First-principles data

crystal & space group & case & theory & result \\
\hline
Hf$_{2}$IrAg & P4/mmm, tetragonal & - & hybrid DFT (HSE06) & E$_{form}$ -0.5 eV atom⁻¹ \\
SrGa$_{4}$O$_{7}$ & C2/c, monoclinic & -0.8% uniaxial strain along [001] & hybrid DFT (HSE06) & calculated minimum vertical band gap 4.319 eV; strain energy 0.420 meV per atom; stress along the uniaxial loading direction (positive for tension) -1.193 GPa \\
MnCoAl & P4/nmm & - & DFT (PBEsol) & length of lattice vector a 2.764 angstrom; c 8.831 angstrom; D$_{calc}$ 6.933 g/cm3; ⟨d$_{NN}$⟩ 2.399 angstrom \\
ZrRuAl$_{2}$ & F$\bar{4}$3m, cubic & - & DFT (PBEsol) & hole effective mass (harmonic mean over directions) 0.451 m₀; Hill-averaged shear modulus G$_{H}$ 41.91 GPa; Young's modulus (Voigt–Reuss–Hill average) 115.6 GPa; elastic stiffness c11 173.0 GPa; elastic stiffness c12 152.0 GPa \\
AuZn & P$\bar{6}$m2, hexagonal & - & DFT (r2SCAN) & D$_{calc}$ 11.88 g/cm3; ⟨d$_{NN}$⟩ 2.645 angstrom; length of lattice vector a 3.876 angstrom; c 2.819 angstrom; mean distance between the zinc site and the 8 closest atoms 2.688 angstrom \\
AcLaTl$_{2}$S$_{4}$ & P2/m, monoclinic & - & HSE12s & incompressibility 41 GPa \\
ordered CdBr$_{1.25}$Cl$_{0.75}$ & Pm, monoclinic & - & HSE06+D3(BJ) & calculated band gap 4.2 eV \\
GaAl4N5 & Immm & - & DFT (r2SCAN) & E$_{form}$ -1.2 eV atom⁻¹ \\
MgS$_{2}$ & R$\bar{3}$m, rhombohedral & - & HSE03 & calculated band gap 1.9 eV \\
NbCd$_{2}$Ag & P4/mmm, tetragonal & - & PET-OMAD-S (machine-learned potential) & E$_{form}$ 0.0 eV atom⁻¹ \\
K$_{2}$YSbTe$_{4}$ & P2/m, monoclinic & - & PET-OMat-S (machine-learned potential) & incompressibility 26 GPa \\
RhAgCu$_{4}$ & P4/mmm, tetragonal & - & DFT (PBEsol) & density of states within about 0.2 eV of the Fermi energy 0.684 states/eV per atom; Hill-averaged shear modulus G$_{H}$ 46.63 GPa; Young's modulus (Voigt–Reuss–Hill average) 128.2 GPa; elastic stiffness c11 220.5 GPa; elastic stiffness c12 131.3 GPa; elastic stiffness c13 163.1 GPa \\